Calculated properties

PET-MAD-S 1.6 (machine-learned potential) gives Zr₃Ti₃Ge₂As (#189) (+2% biaxial strain in the (0001) plane, other dimensions held) a lowest zone-centre optic mode frequency (negative when imaginary) of 110.9 cm^-1.

r2SCAN+D3(BJ) gives dolomite-type SrMgC₂O₆ (-1% biaxial strain in the (0001) plane) a lowest zone-centre optic mode frequency (negative when imaginary) of 88.81 cm^-1, a mean high-frequency relative permittivity of 2.626, a static refractive index n(0) averaged over directions of 1.621 and a birefringence Δn (n_e − n_o) of -0.161.

PET-OMat-S (machine-learned potential) gives 4H-Ge (P63/mmc) (-2.4% uniaxial strain along [11-20], other dimensions held) a lowest zone-centre optic mode frequency (negative when imaginary) of 45.99 cm^-1.

r2SCAN+D3(BJ) predicts that RuO₄ (#15) (at 6 GPa) has a lowest zone-centre optic mode frequency (negative when imaginary) of 80.31 cm^-1.

PET-OMAD-S+D3(BJ) (machine-learned potential) gives Bi2SSe2 (R-3m) a lowest zone-centre optic mode frequency (negative when imaginary) of 43.46 cm^-1.

rVV10 predicts that ordered WSe₀.₅STe₀.₅ (#8) (+1% uniaxial strain along [001], other dimensions held) has a lowest zone-centre optic mode frequency (negative when imaginary) of 19.40 cm^-1.

r2SCAN+rVV10 predicts that ordered GeS₁.₅Te₀.₅ (#31) (on the lattice of Sn2S3Te) has a lowest zone-centre optic mode frequency (negative when imaginary) of 11.66 cm^-1.

SevenNet-0 (machine-learned potential) gives RuRhAu₂ (#119) a lowest zone-centre optic mode frequency (negative when imaginary) of -81.49 cm^-1.

MACE-MPA-0 (machine-learned potential) gives Be₃ZnSeTe₃ (#6) a lowest zone-centre optic mode frequency (negative when imaginary) of 54.95 cm^-1.

PET-OMAD-S (machine-learned potential) gives ordered Cd₀.₂Hg₀.₂Zn₀.₆S (#160) a lowest zone-centre optic mode frequency (negative when imaginary) of 26.65 cm^-1, a mean phonon thermal conductivity κ_ph at a temperature of 300 K of 2.998 W/(m K), a lattice thermal conductivity perpendicular to the c axis at 300 K of 3.991 W/(m K) and an orientation-averaged phonon thermal conductivity at 300 K for isotopically pure material of 3.110 W/(m K).

MACE-MPA-0 (machine-learned potential) predicts that Fe₇Ga (#139) (+3% biaxial strain in the (110) plane, other dimensions held) has a lowest zone-centre optic mode frequency (negative when imaginary) of 138.8 cm^-1.

SevenNet-0 (machine-learned potential) gives Ba₂V₂Se₂OF₂ (#139) (-1.5% uniaxial strain along [100]) (remark: not the ground state) a lowest zone-centre optic mode frequency (negative when imaginary) of -210.8 cm^-1.

HSEsol predicts that SrCuPb (I41md) has a lowest zone-centre optic mode frequency (negative when imaginary) of 48.26 cm^-1.

DFT-PBEsol gives W₅Ag (#65) a lowest zone-centre optic mode frequency (negative when imaginary) of 52.09 cm^-1.

MACE-MPA-0 (machine-learned potential) predicts that Sr6Bi3IBr2 (C2/m) has a lowest zone-centre optic mode frequency (negative when imaginary) of 20.17 cm^-1.

vdW-DF-cx gives MgY₂GeN₄ (#121) a lowest zone-centre optic mode frequency (negative when imaginary) of 160.1 cm^-1.